Simulation summary

Q: What does B3PW91 give for MgAl₂HfO₆ (P-3m1)?
A: The strong-absorption edge at α = 10 × 10⁴ cm⁻¹ is 6.898 eV, the 589 nm reflectivity is 7.753 %, the 589 nm refractive index is 1.772, the extinction coefficient k at 589 nm is 0.000, the 193 nm refractive index is 1.989 and the extinction coefficient k at 193 nm is 0.124.

Task: estimate the DFT-HSE06 result for Mg2HgZnS4 (Cm) (+3% biaxial strain in the (010) plane, other dimensions held).
Answer: strong-absorption edge at α = 10 × 10⁴ cm⁻¹ 3.371 eV, 589 nm reflectivity 16.63 %, 589 nm refractive index 2.377, extinction coefficient k at 589 nm 0.010, 193 nm refractive index 2.717 and extinction coefficient k at 193 nm 1.025

Task: estimate the mBJ result for Ba₄Ga₆O₁₂S (I-43m).
Answer: strong-absorption edge at α = 10 × 10⁴ cm⁻¹ 6.144 eV, 589 nm reflectivity 5.696 %, 589 nm refractive index 1.627, extinction coefficient k at 589 nm 0.000, 193 nm refractive index 2.173 and extinction coefficient k at 193 nm 0.578

Task: estimate the SCAN+rVV10 result for ZnGa₂S₂TeSe (P1) (uniaxial [001] strain of +1.6%).
Answer: strong-absorption edge at α = 10 × 10⁴ cm⁻¹ 2.687 eV, 589 nm reflectivity 26.17 %, 589 nm refractive index 3.090, extinction coefficient k at 589 nm 0.119, 193 nm refractive index 2.105 and extinction coefficient k at 193 nm 2.138

Task: estimate the DFT-PBEsol result for RhGeS (P2₁/c) (in the unit cell of RhSnS).
Answer: strong-absorption edge at α = 10 × 10⁴ cm⁻¹ 0.753 eV, 589 nm reflectivity 53.08 %, 589 nm refractive index 4.620, extinction coefficient k at 589 nm 2.792, 193 nm refractive index 1.253 and extinction coefficient k at 193 nm 1.816

Task: estimate the TASK result for B6NP5 (Pmm2) (+3% biaxial strain in the (001) plane).
Answer: strong-absorption edge at α = 10 × 10⁴ cm⁻¹ 3.770 eV, 589 nm reflectivity 25.51 %, 589 nm refractive index 3.040, extinction coefficient k at 589 nm 0.047, 193 nm refractive index 4.394 and extinction coefficient k at 193 nm 2.236

Task: estimate the GW (G₀W₀@HSE06) result for AgInTe₂ (Pna2₁).
Answer: strong-absorption edge at α = 10 × 10⁴ cm⁻¹ 2.168 eV, 589 nm reflectivity 30.13 %, 589 nm refractive index 3.384, extinction coefficient k at 589 nm 0.393, 193 nm refractive index 1.653 and extinction coefficient k at 193 nm 2.212
Experiment gives AgInTe2 (chalcopyrite, I-42d) a refractive index of 3.4.

Q: What does DFT-HSE06 give for ordered Mg₀.₅Cd₀.₅S₀.₇₅Se₀.₂₅ (R3m)?
A: The strong-absorption edge at α = 10 × 10⁴ cm⁻¹ is 4.106 eV, the 589 nm reflectivity is 14.73 %, the 589 nm refractive index is 2.246, the extinction coefficient k at 589 nm is 0.000, the 193 nm refractive index is 2.778 and the extinction coefficient k at 193 nm is 1.339.

Q: What does r2SCAN+D3(BJ) give for As₄Se₂S₃ (C2/c)?
A: The strong-absorption edge at α = 10 × 10⁴ cm⁻¹ is 1.764 eV, the 589 nm reflectivity is 35.01 %, the 589 nm refractive index is 3.663, the 193 nm refractive index is 1.937 and the extinction coefficient k at 193 nm is 1.772.

Task: estimate the sX-LDA result for ordered GaP₀.₂₅As₀.₂₅Sb₀.₅ (Amm2) (at a pressure of 0.5 GPa).
Answer: strong-absorption edge at α = 10 × 10⁴ cm⁻¹ 1.797 eV, 589 nm reflectivity 38.62 %, 589 nm refractive index 4.116, extinction coefficient k at 589 nm 0.806, 193 nm refractive index 1.140 and extinction coefficient k at 193 nm 2.551

Q: What does DFT-r2SCAN give for PbTe (P6₃/mmc)?
A: The strong-absorption edge at α = 10 × 10⁴ cm⁻¹ is 1.762 eV, the 589 nm reflectivity is 58.79 %, the 589 nm refractive index is 6.304, the extinction coefficient k at 589 nm is 2.801, the 193 nm refractive index is 0.587 and the extinction coefficient k at 193 nm is 1.997.
In the lab, PbTe (rock salt, Fm-3m) shows a refractive index of 5.7 (300 K).

Task: estimate the DFT-PBEsol result for ordered Be₃Cd₀.₅Hg₀.₅S₄ (F-43m).
Answer: strong-absorption edge at α = 10 × 10⁴ cm⁻¹ 3.353 eV, 589 nm reflectivity 21.79 %, 589 nm refractive index 2.751, extinction coefficient k at 589 nm 0.000, 193 nm refractive index 3.001 and extinction coefficient k at 193 nm 2.269